Computed values

With HSE06, we obtain for N on O's site next to N on O's site in cubic Y2O3 [Ia-3] (charge +2, spin 1, about C2 symmetry, nucleus: Y with 4 O at 2.18 to 2.21 Å and 2 N at 2.36 Å, 2.36 Å from the atom with the most spin) (remark: the isotropic part lacks core polarization) a ⁸⁹Y Fermi contact coupling a_iso of 8.45 MHz and a ⁸⁹Y dipolar hyperfine coupling constant T (A∥ = A_iso + 2T) of -3.28 MHz.